Task: estimate the r²SCAN result for Ta5Ga2Ge in I4/mcm.
Answer: density of states at the Fermi level 0.56 per eV per atom

Q: What does r²SCAN give for rhombohedral Sc5Ti3N8 in R-3m?
A: The density of states at the Fermi level is 0.27 per eV per atom.

Q: What does r²SCAN give for tetragonal BaSc2As2O in P4/mmm?
A: The density of states at the Fermi level is 0.15 per eV per atom.

Task: estimate the r²SCAN result for orthorhombic Cr3Mn3B8 in Pmm2.
Answer: density of states at the Fermi level 0.41 per eV per atom

Task: estimate the r²SCAN result for orthorhombic Hf3Zr2Mn in Cmmm.
Answer: density of states at the Fermi level 0.54 per eV per atom

Q: What does r²SCAN+rVV10 give for tetragonal GaGe2Bi in I-42d?
A: The density of states at the Fermi level is 0.073 per eV per atom.

Task: estimate the r²SCAN result for VMnRu2 in P4/mmm.
Answer: density of states at the Fermi level 0.60 per eV per atom

Q: What does r²SCAN give for tetragonal YMnNiC2 in I-4m2?
A: The density of states at the Fermi level is 0.43 per eV per atom.

Q: What does r²SCAN give for orthorhombic Fe6Co5Ir in Immm?
A: The density of states at the Fermi level is 0.42 per eV per atom.

Task: estimate the r²SCAN+U result for Ca4Mn3SbO12 in P-1.
Answer: density of states at the Fermi level 0.090 per eV per atom

Q: What does r²SCAN give for monoclinic Ti6GeC3 in P21/m?
A: The density of states at the Fermi level is 0.58 per eV per atom.

Q: What does r²SCAN give for rhombohedral Y6AsO12 in R-3?
A: The density of states at the Fermi level is 0.46 per eV per atom.

Task: estimate the r²SCAN result for orthorhombic Ce2Sn5 in Cmmm.
Answer: density of states at the Fermi level 0.59 per eV per atom

Q: What does r²SCAN give for Ba3Au2Zn3 in Cmcm?
A: The density of states at the Fermi level is 0.74 per eV per atom.

Q: What does r²SCAN give for orthorhombic Ba2Ag5In4 in Fmmm?
A: The density of states at the Fermi level is 0.42 per eV per atom.

Q: What does r²SCAN give for GdIrBN in P4/nmm?
A: The density of states at the Fermi level is 0.13 per eV per atom.